First-principles data

Formula & Symmetry & Case & Theory & Remark & Result \\
\hline
IrSi & Pnma & structure type MnP, lattice parameters b < a < c, [100] tensile test under uniaxial stress conditions & RPBE & the same calculation in r2SCAN missed its lab check; the crystal gives way abruptly & tensile σ$_{ideal}$ (first true-stress peak) 14.3 GPa \\
Ru & P6$_3$/mmc & ordered P-for-Ru substitution (1 per 16 Ru sites), neutral Ru15P cell of symmetry Pm, in tension along [0001], other stresses relaxed & RPBE & not checked against measurements; the cell distorts with no load, and only one orientation of that was followed; earlier instabilities weren't tested; the pure host has one before its peak & tensile σ$_{ideal}$ (first true-stress peak) 27.7 GPa; ε$_{eng}$ at peak tensile stress 10 %; relative change in theoretical tensile strength σ$_{th}$ vs. the pure host -30.4 % \\
CuPd & Pm$\bar{3}$m & under uniaxial tension along [100], all other stress components relaxed & r2SCAN meta-GGA & this method missed its lab check; in r2SCAN an instability sets in before the peak & tensile σ$_{ideal}$ (first true-stress peak) 1.71 GPa; theoretical strength as a fraction of the modulus of elasticity E 0.030 \\
MoS$_2$ & P6$_3$/mmc & polytype 2H, tensile axis [0001], other σ$_{ij}$ = 0 & optB88-vdW & the same calculation in r2SCAN+rVV10 missed its lab check & tensile σ$_{ideal}$ (first true-stress peak) 1.90 GPa \\